DD-r²SCANH predicts that Ba2CaZn3O3S3 (R3) ((0001)-plane biaxial strain: -1.5%) has a calculated smallest direct gap of 4.606 eV. HISS+SOC predicts that InAl2GaAs2Sb2 (Pm) ((010)-plane biaxial strain: +1.5%) has a calculated smallest direct gap of 0.825 eV, an energy relative to the unstrained cell of 5.163 meV/atom and a mean in-plane stress, positive in tension of 2.028 GPa. BLYP predicts that CaO2 (Cmcm) has a calculated smallest direct gap of 2.617 eV. r²SCAN gives Ba2ZnO2Br2 (C2/m) (same cell size and shape as Sr2ZnO2Br2) a calculated smallest direct gap of 4.698 eV. HSE06+D3(BJ) gives HfPt3S6Se2 (P3m1) a calculated smallest direct gap of 1.326 eV and a hole mass (harmonic mean over directions) of 0.843 m_e. vdW-DF3-opt1 gives Ag2ZnSnS4 (I-42m) ((110)-plane biaxial strain: -0.5%) (remark: doubtful: the gap is so narrow that the bands may be crossed or inverted) a calculated smallest direct gap of 0.080 eV. DD-r²SCANH gives Ca3AsBr3 (Pm-3m) a calculated smallest direct gap of 3.133 eV. r²SCAN50 predicts that InGa5As3Sb3 (P3m1) (under biaxial strain of +2.4% in the (0001) plane, other dimensions fixed) has a calculated smallest direct gap of 2.163 eV, an energy relative to the unstrained cell of 16.20 meV/atom and a mean in-plane stress, positive in tension of 3.942 GPa.